| Compound | Space group | System | Functional | Remark | Local Arrhenius slope −k$_{B}$ ∂ln D/∂(1/T) at 300 °C for net-transport, non-tracer D of Al along c [eV] | log10 of the mass-transport (non-tracer) diffusion coefficient of Al along the c axis in cm²/s at 100 °C | log10 of the mass-transport (non-tracer) diffusion coefficient of Al along the c axis in cm²/s at 300 °C | log10 of the mass-transport (non-tracer) diffusion coefficient of Al along the c axis in cm²/s at 400 °C |
|---|---|---|---|---|---|---|---|---|
| tetragonal Al$_{4}$Ca | I4/mmm | no deviation from stoichiometry | RPBE + transition-state theory with r²SCAN vibrations | the same calculation in r2SCAN missed its lab check on diffusion in compounds; a lower path may exist | 0.79 | -13.3 | -9.6 | -8.5 |